GeSe (space group R-3m), sheet, 4 layers / TPSS / hole mass (harmonic mean over directions): 0.401 m_e
FeNiCu₂ (1 1 0) (space group P4mm), 7.1 Å film / EAM (force field) / surface energy: 1.62 J/m²